DFT results

crystal, system, theory, remark, "direct NMP electron capture cross section, 300 K, charge state 0 [cm²]", "direct NMP electron capture cross section, 150 K, charge state 0 [cm²]", "direct NMP electron capture cross section, 450 K, charge state 0 [cm²]", direct multiphonon electron capture coefficient at 300 K for the defect in charge state 0 [cm³/s], "activation energy of the electron capture cross-section near 300 K, charge state 0 [eV]"
cuprite (Cu2O), "Cl atom occupying an O lattice site, total spin moment of 1 μB in the 0 charge state and 0 μB in the -1 charge state, with a metastable structure in the -1 charge state", HSE06 + one-dimensional multiphonon theory, "it has rearranged away from the named sites; one charge is never the lowest (negative U); such values missed their lab check badly, and real capture can be far faster", 4.4e-16, 1.8e-16, 9e-16, 5.6e-09, 0.04